Simulation summary

1. substitutional tungsten (W_Ga) with additional hydrogen near the a-HfO2/a-InGaZnO4 heterointerface, 1.4 Å into the a-InGaZnO4 from interface 1: TASK (remark: one site in one model; a metastable level in HSE06; the glass itself may hold the carrier; includes a wider rearrangement of the stack; not checked against measurements) trap energy ET − EV for the +3/+2 transition, with respect to the a-InGaZnO4 valence band 1.98 eV
2. P_In near the Al2O3/In-terminated InP(001) interface, 0.4 Å into the InP from interface 1, the upper cation-terminated (001) face of InP against Al2O3, site bonded to 3 O + 2 P: HSE06 hybrid DFT (remark: one site in one model; one charge is only metastable; this method missed its lab check; includes rebonding) vertical charge transition level above the InP VBM (charge -1 → -2) 2.08 eV, reorganisation energy released in charge state -2 after vertical charge transition from -1 0.56 eV, vertical charge transition level above the InP VBM (charge -2 → -1) 0.63 eV, reorganisation energy released in charge state -1 after vertical charge transition from -2 0.88 eV, offset ΔQ of the potential energy minima in the configuration coordinate diagram, -1/-2 10.8 amu^½ Å
3. Si0.5Ge0.5(100)-2×1 with 1 ML of H (one on every dimer atom), surface Si atom (bonded to 3 Ge, and to N of the adsorbate; level with the adsorbate-free surface's top heavy atom) beside reacted NH (turned into NH2 (with H from the slab, on Si)), adsorbed at a surface density of 0.82 × 10¹⁴ per cm²: r2SCAN on r2SCAN+rVV10 geometries (remark: one random arrangement of the alloy; other products may be lower) Q_Bader of Si (ground state) 1.19 e, net Bader charge of the core-ionized silicon atom, core-hole charge included 0.39 e
4. Ge, V_Ge–As_Ge complex, at the measured lattice, charge -2, spin 1/2, about Cs symmetry, nucleus: Ge with 3 Ge at 2.48 to 2.53 Å, with the most spin, mean of 2 alike: DD-PBE0 on HSE06 geometries (remark: probably depends on the cell's size; sensitive to the k-mesh) N↑ − N↓ in the atom's Voronoi cell 0.133 electrons
5. bare monoclinic HfO2(-111), surface O atom (bonded to 2 Hf, and to Al of the adsorbate; level with the adsorbate-free surface's top heavy atom) beside intact adsorbed AlMe2(OiPr), coverage 0.76 per nm²: r2SCAN ΔSCF on r2SCAN+rVV10 geometries (remark: its lab check passed, but had no case like this) binding energy Eb of the oxygen 1s level with respect to the vacuum level of the surface without adsorbates (calibrated to one measured line) 535.35 eV, O 1s binding energy shift relative to the substrate peak -0.14 eV, initial-state contribution to the O 1s core-level shift relative to the substrate peak -0.61 eV, final-state term of ΔEB(O 1s) relative to the substrate peak 0.47 eV
6. the reaction CH3CH2I* → CH2CH2I* + H* on Mo(110) precovered with 5.3 I per nm², 1.12 nm² cell: rev-vdW-DF2 (remark: this method missed its lab check on clean surfaces' barriers; the layer rearranges into a higher form than its reference, and a lower one may exist; the barrier may be too high, as the path starts above the reactants' lowest state; the saddle is mainly another motion than the bond's breaking; further bonds break past the saddle) Ea of the reverse step, with the products adsorbed apart as the reference 0.13 eV
7. bare Ta(110), C atom (in C4H12NSi; bonded to 3 H and Si) of reacted SiMe2(NMe2)2 (split into C4H12NSi (on Ta), C2H5N (on Ta) and H (on Ta)), coverage 0.81 per nm²: r2SCAN ΔSCF on r2SCAN+rVV10 geometries (remark: not checked against measurements; other products may be lower) work-function-corrected C 1s BE shift (adsorbate-free surface Φ added) relative to C bonded to 3 H and Si in gas-phase Me2Si(NMe2)2 -0.51 eV, initial-state part of the C 1s shift (relative to C bonded to 3 H and Si in gaseous SiMe2(NMe2)2, after adding the adsorbate-free surface's work function) 1.77 eV, final-state (screening) part of the C 1s shift (relative to C bonded to 3 H and Si in gaseous SiMe2(NMe2)2, after adding the adsorbate-free surface's work function) -2.28 eV
8. amorphous In-Ga-Zn oxide (In:Ga:Zn = 2:1:3), O atom (bonded to 4 Zn; 3.03 Å from the defect) at interstitial H (charge -1; as a hydroxyl; nearest metals Zn at 2.4 Å, Zn at 2.5 Å, Ga at 2.5 Å, In at 2.8 Å and Ga at 3.0 Å): LAK on r2SCAN geometries (remark: such values missed their lab check; a learned potential made the glass; metals trap two of the electrons, and in HSE06 such forms are almost never as stable as charge +1; includes a lasting rearrangement of the glass) C_Q(¹⁷O) 1.71 MHz
9. gas-phase reaction Ru(cyclo[CHCHCHCHN])(EtCp) + C6H5OH → Ru(OC6H5)(cyclo[CHCHCHCHN]) + EtCpH, second reactant: a molecular model of a phenolic hydroxyl; surface modeled: an oxidised carbon mask, or a resist; EtCpH: 1-ethylcyclopentadiene: transition-state theory with Eckart tunneling on ωB97M-V//ωB97X-D3(BJ) (remark: not checked against measurements; part of the path wasn't followed, so the barrier may be higher) log10 rate constant (cm3 molecule-1 s-1, 100 °C, high-P limit) -42.2, log10 rate constant (cm3 molecule-1 s-1, 200 °C, high-P limit) -36.6, log10 rate constant (cm3 molecule-1 s-1, 300 °C, high-P limit) -33.0, log10 rate constant (cm3 molecule-1 s-1, 400 °C, high-P limit) -30.4
10. A-La2O3, Sr_La defect, μ_tot(q = +1) = 2 μB, μ_tot(q = 0) = 1 μB: HISS (remark: the same atoms are lower as another defect; the host itself traps this carrier about as well; this method missed its lab check) (+/0) defect level above the top of the valence band 0.91 eV, (+/0) defect level below the bottom of the conduction band 4.98 eV
11. β-Si3N4(0001) surface with 6.0 NH2/nm² and 6.0 NH/nm², reaction N-H* + Co(iPr-amd)2 → N-Co(iPr-amd)* + HiPr-amd (first ligand exchange; iPr-amd = N,N'-diisopropylacetamidinato), 1.50 nm² surface cell: ωB97M-V//r2SCAN+rVV10 (remark: not checked against measurements) ΔE_des of the gaseous product 1.12 eV
12. monoclinic ZrO2 (P21/c), F on O's site next to Nb on Zr's site, charge +1, spin 1/2, on the O site with 3 Zr at a mean 2.09 Å, about C1 symmetry, nucleus: Nb with 6 O at 1.99 to 2.22 Å and 1 F at 2.23 Å, part of the defect and with the most spin: DD-PBE0 on HSE06 geometries N↑ − N↓ in the atom's Voronoi cell 0.778 electrons
13. GaAl7N8 (No. 8), Mn_Ga defect, ordered alloy: DD-RSH-CAM (remark: a charge may not be stable; this method missed its lab check) most positive thermodynamically stable charge state 3 e
14. subsurface interstitial O under the Al-terminated Al3Ti(110) surface, the most weakly bound atom of an adsorbed layer of 5.7 O atoms/nm² (4 per cell), with the others left on the surface, most stable site 2.15 to 5 Å deep: rev-vdW-DF2 wavenumber ν̃ of the lowest of three localised oxygen vibrations in a static lattice 406 cm-1, O local vibrational mode (LVM) frequency, middle of three, host frozen 425 cm-1, highest of the three vibrational frequencies of O (host atoms fixed) 536 cm-1
15. amorphous In-Ga-O with In:Ga = 1:5, O atom (bonded to 1 In and 2 Ga; 3.37 Å from the defect) at an O vacancy holding two H (charge 0; as two H on metals; the missing O was bonded to 3 Ga; nearest metals Ga at 2.0 Å, Ga at 2.1 Å, Ga at 2.5 Å, Ga at 3.4 Å and In at 3.5 Å): r2SCAN meta-GGA (remark: such values missed their lab check; a learned potential made the glass) C_Q(¹⁷O) 5.99 MHz, electric-field-gradient (EFG) asymmetry η 0.71
16. cleavage of hydrogen from surface-bound CH3CHNCH3, with CH3CNCH3 and H both staying adsorbed, on Ni2Al3(10-11) terminated by aluminum: harmonic transition-state theory on RPBE//rev-vdW-DF2 log₁₀ of the forward rate constant kf (s⁻¹) at 200 °C 9.3, log₁₀ of the forward rate constant kf (s⁻¹) at 300 °C 10.0, log₁₀ of the forward rate constant kf (s⁻¹) at 400 °C 10.6, 300 °C reverse rate constant per site at unit coverages, log10(k/s⁻¹) 10.7, log₁₀ of the surface reaction probability per collision from the gas phase at 300 °C 0.0
17. single Ta adatom at a densely packed step edge of Nb(110): transition-state theory on PBEsol (remark: the same calculation in r2SCAN+rVV10 missed its lab check on barriers) per-path rate constant for adatom hopping on the terrace at 25 °C 1.5e+06 s⁻¹, per-path rate constant for adatom hopping on the terrace at 100 °C 2.4e+07 s⁻¹, per-path rate constant for adatom hopping on the terrace at 250 °C 5.2e+08 s⁻¹, per-path rate constant for adatom hopping on the terrace at 400 °C 2.9e+09 s⁻¹
18. W2C (P-31m), N migration by the interstitial mechanism, at rest N takes a site of C and pushes that atom out: r2SCAN meta-GGA (remark: not checked against measurements; the lowest interstitial has a host atom off its site, which may take a high barrier to reach; in the undisturbed crystal it would dissolve less, bind to vacancies more strongly and perhaps move faster; reaching this path from the most stable site may cost more) migration energy Em within the (001) plane excluding ZPE 0.99 eV, migration energy Em within the (001) plane including zero-point energy 0.97 eV
19. Mn diffusion along the Σ11 (332)[1-10] symmetric tilt grain boundary in fcc Cu: r2SCAN meta-GGA (remark: this method missed its lab check) energy of substitutional Mn relative to the lowest-energy Mn configuration there 0.00 eV, energy of substitutional Mn paired with an Cu-site vacancy, relative to the lowest-energy Mn state there 0.27 eV, relative energy of the Mn interstitial or interstitialcy, referenced to the most stable Mn state there 0.75 eV
20. aqueous Si(SiH3)3-H + OH⁻ reaction (Si-H cleavage, Si cluster model), no extra explicit H2O, [etchant] = 1 M, associative mechanism: ωB97M-V/SMD//B3LYP-D4 (remark: this method missed its lab check; no saddle was found, so a constrained structure stands in for it; with so few waters the separated reactants lie too high, so the etchant seems too reactive) Eel(TS1, Si-O formation) − Eel(separated reactants) -6.5 kJ/mol
21. TiN (No. 225), triangular-microfaceted close-packed step (B step) between Ti-terminated (111) terraces, (221) vicinal surface, unreconstructed, single-layer step, terrace 8.6 Å, lowest-energy edge termination in PBEsol at midway chemical potentials, lowest-coordinated atom Ti with 3 neighbours, nonstoichiometric with +0.67 N per period w.r.t. bulk and terraces: GGA-PBEsol E_step(unrelaxed) − E_step(relaxed) per step period 375 meV, additional missing neighbours per period along the step compared with the terraces (within 2.53 Å) 0.00, translational period parallel to the ledge 2.98 angstrom, step height 2.43 angstrom
22. VN (P-6m2), Nb migration by the vacancy mechanism, on V's site, paired with a vacancy of V, rich limits set by the pure elements or spontaneous vacancies, ignoring other compounds: r2SCAN meta-GGA (remark: this method missed its lab check; diffusion in real samples may be far faster) diffusion activation energy at the equilibrium vacancy concentration under V-rich conditions 6.92 eV, diffusion activation energy at the equilibrium vacancy concentration under N-rich conditions 4.21 eV
23. V2AlC (No. 194), Cr diffusing interstitially: r2SCAN meta-GGA transition-state chromium magnetic moment 1.89 Bohr magnetons, relaxation volume ΔV_rel at the transition state 15.6 Å³, minimum Cr-Al distance at the transition state 2.20 angstrom, minimum Cr-V distance at the transition state 2.36 angstrom
24. GaP (F-43m) with S on 6.25% of the P sites (1.5×10²¹ cm⁻³), periodic array of neutral dopants, at the undoped r2SCAN lattice, no spin-orbit coupling: LAK on r2SCAN geometries (remark: not checked against measurements) Fermi energy referenced to the CBM (RBA, dopant-free host, same electron density) 0.308 eV, DOS(EF) of the pristine host under equivalent rigid-band electron doping 9.9e+21 per eV per cm³